DFT-r2SCAN predicts that rhombohedral K3MnCrO8 (potassium manganese chromium oxide) (R3m) has a field gradient Vzz (Mn) of -0.38 ×10²¹ V/m², a field gradient's asymmetry (Mn) of 0.00, a quadrupole coupling size (Mn) of 3.04 MHz, a highest NQR line (Mn) of 0.912 MHz, a field gradient Vzz (Cr) of -0.94 ×10²¹ V/m² and a field gradient's asymmetry (Cr) of 0.00. DFT-r2SCAN gives orthorhombic Sr2PdSi (strontium palladium silicide) (Amm2) a field gradient Vzz (Pd) of -15.5 ×10²¹ V/m², a field gradient's asymmetry (Pd) of 0.03, a quadrupole coupling size (Pd) of 248 MHz, a highest NQR line (Pd) of 74.4 MHz, a field gradient Vzz (Si) of 1.44 ×10²¹ V/m² and a field gradient's asymmetry (Si) of 0.72. r2SCAN+rVV10 predicts that CsKTiSeS2 (C2/m) has a field gradient Vzz (Cs) of 3.72 ×10²¹ V/m², a field gradient's asymmetry (Cs) of 0.01, a quadrupole coupling size (Cs) of 0.308 MHz, a highest NQR line (Cs) of 0.066 MHz, a field gradient Vzz (K) of -1.07 ×10²¹ V/m² and a field gradient's asymmetry (K) of 0.56. r2SCAN+rVV10 gives Na2CdGeS4 (I-4) a field gradient Vzz (S) of 13.8 ×10²¹ V/m², a field gradient's asymmetry (S) of 0.46, a quadrupole coupling size (S) of 23.2 MHz and a highest NQR line (S) of 12.0 MHz.